According to GW (G₀W₀@HSE06), ScInGaN3 [#156] (at 6 GPa) has a calculated direct gap Eg,dir of 3.225 eV.

According to HSEsol, CaAl2B2O7 [R32] (at 8 GPa) has a calculated direct gap Eg,dir of 6.671 eV.

According to HSE06, KVOBr3Cl [#1] (+0.75% biaxial strain in the (001) plane) has a calculated direct gap Eg,dir of 2.061 eV.

At the evGW@r2SCAN level, Cs2NaInH6 [Fm-3m] shows a calculated direct gap Eg,dir of 4.178 eV.